β-Si3N4(0001) functionalized with NH2 at 6.0/nm² and NH at 6.0/nm², band of the Si-N stretch of NH2 bonded to Si (mixed with the motion of the slab's own bonds; 7 modes per cell) at the reacting site before the step N-H* + MoF6 → N-MoF5* + HF, A_cell = 1.5 nm² by r2SCAN+rVV10 (remark: not checked against measurements; other bonds also changed, which the equation doesn't show) → out-of-plane IR intensity per cell 160 km/mol